Simulation summary

Calculations on Si nitride Si-N bond cleavage by H<sub>3</sub>PO<sub>4</sub> + H<sub>3</sub>O⁺ (Si(NH<sub>2</sub>)<sub>2</sub>(OH)-NHSiH<sub>3</sub> cluster, water as solvent) (3 more waters included explicitly, 1 mol dm⁻³ etchant with its components already associated, proceeds associatively) with LC-ωPBE-D3(BJ)/SMD//B3LYP-D4 (remark: this method missed its lab check; the change with temperature is unreliable; probably overstates the barrier, as another protonated group would leave first; ωB97M-V's Si-N barriers are far below those from measured etch rates) yield a log₁₀(k<sub>TST</sub>/s⁻¹) per bond (80 °C, [preassociated etchant] = 1 M) of 5.1 and a log₁₀(k<sub>TST</sub>/s⁻¹) per bond (160 °C, [preassociated etchant] = 1 M) of 6.8.

Calculations on the aqueous HF + H<sub>3</sub>PO<sub>4</sub> etch step that breaks the Si-O bond of the SiO<sub>2</sub> model cluster Si(OH)<sub>3</sub>-OSiH<sub>3</sub> (3 more waters included explicitly, 1 mol dm⁻³ etchant with its components already associated, proceeds associatively) with LC-ωPBE-D3(BJ)/SMD//B3LYP-D4 (remark: this method missed its lab check; the change with temperature is unreliable) yield a log₁₀(k<sub>TST</sub>/s⁻¹) per bond (80 °C, [preassociated etchant] = 1 M) of 3.2 and a log₁₀(k<sub>TST</sub>/s⁻¹) per bond (160 °C, [preassociated etchant] = 1 M) of 2.9.